Calculated properties

1. sublimation In2(C8H15N2)2(Me)4(s) → In2(C8H15N2)2(Me)4(g) (C8H15N2 has SMILES CC(C)(C)N=C1CCC[N-]1), molecular crystal, P21/c symmetry, primitive-cell Z = 4, hypothetical structure with the Al analogue as template: PBE0-D4//rev-vdW-DF2 (remark: the same calculation in rev-vdW-DF2 missed its lab check on differences between like compounds; the real compound may be bridged, and far less volatile) static sublimation energy (no vibrations) 121.9 kJ/mol, sublimation enthalpy at 298 K (estimated as the static energy minus 2RT) 117.0 kJ/mol, D4 dispersion part of the static sublimation energy 144.7 kJ/mol
2. solid Ti(C18H15As)2Cl4 (C18H15As has SMILES c1ccc([As](c2ccccc2)c2ccccc2)cc1), molecular crystal, P-1, 1 formula unit per primitive cell, disordered crystal approximated by an ordered cell: rev-vdW-DF2 (remark: this method missed its lab check on differences between like compounds; this functional's sublimation energies depend on the pseudopotentials) static sublimation energy (no vibrations) 250.3 kJ/mol, sublimation enthalpy at 298 K 246.5 kJ/mol, energy to separate the crystal into unrelaxed molecules 256.3 kJ/mol, energy change of a free molecule on relaxing from its shape in the crystal -6.0 kJ/mol
3. solid Ti(C6H6NO)2(OiPr)2 (C6H6NO has SMILES Cc1cccc([O-])n1), molecular crystal, space group P21/c, 8 formula units per primitive cell: r²SCAN-D4//rev-vdW-DF2 (remark: the same calculation in rev-vdW-DF2 missed its lab check on differences between like compounds) static sublimation energy (no vibrations) 126.4 kJ/mol, sublimation enthalpy at 298 K (estimated as the static energy minus 2RT) 121.4 kJ/mol, D4 dispersion part of the static sublimation energy 78.8 kJ/mol
4. the sublimation HgI2(s) → HgI2(g), layered structure, space group P42/nmc, 8 formula units per primitive cell: PBE0-D4//rev-vdW-DF2 (remark: the same calculation in rev-vdW-DF2 missed its lab check on differences between like compounds) static sublimation energy (no vibrations) 100.6 kJ/mol, sublimation enthalpy at 298 K 97.0 kJ/mol, D4 dispersion part of the static sublimation energy 79.3 kJ/mol
5. solid C4H10BCl3O (SMILES CC[O+](CC)[B-](Cl)(Cl)Cl), molecular crystal, space group Pbcn, 8 formula units per primitive cell: r²SCAN-D4//rev-vdW-DF2 (remark: the same calculation in rev-vdW-DF2 missed its lab check on differences between like compounds) static sublimation energy (no vibrations) 89.3 kJ/mol, sublimation enthalpy at 298 K 84.5 kJ/mol, D4 dispersion part of the static sublimation energy 40.2 kJ/mol
6. sublimation Ti2(iPr-amd)2Cl6(s) → Ti2(iPr-amd)2Cl6(g), molecular crystal in the P21/c structure, primitive cell of 2 formula units: rev-vdW-DF2 (remark: this method missed its lab check on differences between like compounds; this functional's sublimation energies depend on the pseudopotentials) static sublimation energy (no vibrations) 190.4 kJ/mol, sublimation enthalpy at 298 K 187.4 kJ/mol, energy to separate the crystal into unrelaxed molecules 199.9 kJ/mol, energy change of a free molecule on relaxing from its shape in the crystal -9.4 kJ/mol
7. solid Fe2(C4H8Se2)(CO)6 (C4H8Se2 has SMILES CC(C[Se-])C[Se-]), molecular crystal, space group Pnma, 4 formula units per primitive cell: r²SCAN+rVV10//rev-vdW-DF2 (remark: the same calculation in rev-vdW-DF2 missed its lab check on differences between like compounds) static sublimation energy (no vibrations) 115.4 kJ/mol, sublimation enthalpy at 298 K 110.9 kJ/mol
8. solid Dy(hfac)3(C4H6N2)2 (C4H6N2 has SMILES Cn1ccnc1), molecular solid, space group C2/c, 2 f.u. per primitive cell, ordered approximation to the disordered crystal: PBE0-D4//rev-vdW-DF2 (remark: the same calculation in rev-vdW-DF2 missed its lab check on differences between like compounds; the volume may be wrong, to judge by measurements) static sublimation energy (no vibrations) 147.3 kJ/mol, sublimation enthalpy at 298 K 140.4 kJ/mol, D4 dispersion part of the static sublimation energy 150.6 kJ/mol